DFT-LDA gives CuMn7O8 in P4/mmm, tetragonal (remark: not the ground state) a DOS near E_F (about ±0.4 eV) of 0.391 states/eV per atom, a near-E_F spin polarization of 37.85 % and a largest single-site spin moment (m_max) of 4.615 μB.
GGA-PBEsol gives HfSi6C3Ge4 in R3m, rhombohedral a DOS near E_F (about ±0.4 eV) of 0.222 states/eV per atom.
r2SCAN meta-GGA gives Al2RuCu in P4/mmm, tetragonal a DOS near E_F (about ±0.4 eV) of 0.417 states/eV per atom.
r2SCAN meta-GGA predicts that Sn2Nb in Fddd, orthorhombic (at p = 4 GPa) has a DOS near E_F (about ±0.4 eV) of 0.480 states/eV per atom.
GGA-PBEsol predicts that Nb2V2TaSi10 in I4/mmm, tetragonal (at p = 7.5 GPa) has a DOS near E_F (about ±0.4 eV) of 0.363 states/eV per atom.
WC predicts that Cu3ZnAl2 in Imma has a DOS near E_F (about ±0.4 eV) of 0.186 states/eV per atom.
HSE06 hybrid DFT gives ZrMo2Si3C6 in P3m1 a DOS near E_F (about ±0.4 eV) of 0.235 states/eV per atom.
GFN1-xTB (tight binding) predicts that NbW3Se8 in P-6m2, hexagonal has a DOS near E_F (about ±0.4 eV) of 0.323 states/eV per atom, a shear modulus (VRH average) of 28.91 GPa, a modulus of elasticity (Hill average) of 73.59 GPa, an elastic modulus C11 of 153.9 GPa, an elastic modulus C12 of 27.86 GPa and an elastic modulus C13 of 13.98 GPa.
DFT-LDA predicts that Nb5TaC6 in R3, rhombohedral (in the TaNb5N6 lattice) has a DOS near E_F (about ±0.4 eV) of 0.630 states/eV per atom.
MS0 predicts that TiTaHfCo6Si6 in Fmm2, orthorhombic has a DOS near E_F (about ±0.4 eV) of 0.420 states/eV per atom.
OFR2 gives Al4Nb3C6 in R-3m a DOS near E_F (about ±0.4 eV) of 0.257 states/eV per atom.
r2SCAN meta-GGA predicts that Zr5TaRu8Ga2 in P2/m (+2.4% biaxial strain in the (100) plane, other dimensions held) has a DOS near E_F (about ±0.4 eV) of 0.312 states/eV per atom, an energy difference ΔE with respect to the unstrained lattice of 25.76 meV per atom and a mean biaxial stress (tension positive) of 10.01 GPa.